Simulation summary

| Crystal | Symmetry | Case | Method | Result |
|---|---|---|---|---|
| D03 Cu3Al | - | - | SevenNet-0 (machine-learned potential) | mean atomic volume 12.4 A^3/atom |
| Ga7AlP3As5 | Cm | +1.6% biaxial strain in the (001) plane, other dimensions held | PBEsol | average nearest-neighbor distance ⟨dNN⟩ 2.416 angstrom; minimum distance from As to its nearest neighbors 2.441 angstrom; maximum first-shell bond length around arsenic 2.493 angstrom |